Nb2SiN [P4/mmm] was studied in TPSS, where its average DOS within approximately ±0.2 eV of the Fermi level equals 0.614 states/eV per atom and its average electron speed at the Fermi level equals 5.460 10⁵ m/s.
A 2D sheet of GaSBr (+1% equibiaxial in-plane strain) was studied in PBEsol+SOC, where its direction-averaged hole mass m$_{h}$ (harmonic mean) equals 0.434 m0.
orthorhombic MnCoTe$_{2}$ [Pmma] (-2% (001) biaxial strain) was studied in SevenNet-l3i5 (machine-learned potential), where its E$_{strain}$ equals 9.127 meV per atom and its average in-plane normal stress (+ tensile, − compressive) equals -4.202 GPa.
A 2D sheet of boron nitride (+2% equibiaxial in-plane strain) was studied in rev-vdW-DF2, where its E$_{strain}$ equals 22.51 meV per atom and its average in-plane stress (tensile positive) equals 6.460 N/m.
Within rev-vdW-DF2, monoclinic SnWSe$_{4}$ [P2/m] is found to have a min. W–1NN distance of 2.509 angstrom and a distance from W to its farthest first-shell neighbor of 2.578 angstrom.
Within PBEsol, orthorhombic CrMoN$_{2}$ [Pmm2] is found to have an average DOS within approximately ±0.2 eV of the Fermi level of 0.644 states/eV per atom and an average electron speed at the Fermi level of 3.424 10⁵ m/s.
Within PBE, tetragonal GaTiTaO$_{6}$ [P4$_{2}$nm] (pressurized to 5 GPa) is found to have an electron effective mass m* of 1.02 m0.
Within PBEsol, orthorhombic WMo [Cmme] (pressurized to 12 GPa) is found to have an a-axis lattice constant of 3.104 angstrom, a cell length b of 4.393 angstrom, a c of 8.792 angstrom, a theoretical density of 15.50 g/cc, an average nearest-neighbor distance ⟨d$_{NN}$⟩ of 2.682 angstrom and a min. W–1NN distance of 2.689 angstrom.
Within r2SCAN, a sheet of WSSe (+1.2% biaxial strain in its plane) is found to have an E$_{strain}$ of 4.458 meV per atom and an average in-plane stress (tensile positive) of 1.977 N/m.
Within GLLB-SC, Ga7AlN8 [P3m1] (+2% biaxial strain in the (0001) plane, other dimensions held) is found to have a computed band gap of 3.13 eV.
orthorhombic sodium lanthanum titanate [Pmm2] (pressurized to 2.5 GPa) was studied in LDA, where its distance from O to its farthest first-shell neighbor equals 1.999 angstrom and its ΔV/V equals -1.203 %.
rhombohedral LaSbFe$_{2}$O$_{6}$ [R3] was studied in PBEsol, where its net spin moment equals 0.60 μ_B/atom.
Within PBE+D3(BJ), WAsI [P-6m2] (at 3 GPa) is found to have a cell volume per atom of 20.0 Å^3/atom.
trigonal Rh$_{3}$Si$_{2}$ [P$\bar{3}$m1] (-1% (0001) biaxial strain) was studied in r2SCAN, where its average DOS within approximately ±0.2 eV of the Fermi level equals 0.231 states/eV per atom, its E$_{strain}$ equals 2.784 meV per atom and its average in-plane normal stress (+ tensile, − compressive) equals -3.162 GPa.
orthorhombic MgZn$_{2}$Se$_{3}$ [Immm] was studied in revPBE (remark: doubtful), where its average DOS within approximately ±0.2 eV of the Fermi level equals 0.071 states/eV per atom.
Within PBE, monoclinic In$_{2}$ScAlO$_{6}$ [Cm] (-2% axial strain in the [100] direction) is found to have a computed smallest direct gap of 2.333 eV.
rhombohedral Cs$_{2}$GeCl$_{3}$I$_{3}$ [R3m] (ε = +1.5% along [0001], all other strain components zero) was studied in PBE, where its computed smallest direct gap equals 0.481 eV.
Within GFN1-xTB (tight binding), Nb2SSe3 [P-6m2] (+0.5% biaxial strain in the (0001) plane) is found to have a cell volume per atom of 17.3 Å^3/atom.
Within LDA, monoclinic BeMnPCl [Cm] is found to have a computed band gap of 0.24 eV.
cubic indium monophosphide [F$\bar{4}$3m] (+3% (001) biaxial strain) was studied in Vashishta (force field), where its minimum optical phonon frequency ω$_{min}$ at the Γ point (imaginary modes negative) equals 294.9 cm^-1.
Within PET-MAD-S 1.6 (machine-learned potential), Ni3Sn-type Mg$_{3}$Cd is found to have a cell volume per atom of 21.4 Å^3/atom.
tetragonal CaMnSe$_{3}$ [I4/m] (+0.75% (110) biaxial strain) was studied in PBE (remark: not the ground state), where its average in-plane normal stress (+ tensile, − compressive) equals 0.850 GPa.
Within PW91, a 2D sheet of SbGaSe$_{2}$Te (remark: doubtful: the gap is so narrow that the bands may be crossed or inverted) is found to have a computed band gap of 0.14 eV.
NaO [Immm] was studied in PBE, where its direction-averaged hole mass m$_{h}$ (harmonic mean) equals 2.924 m0.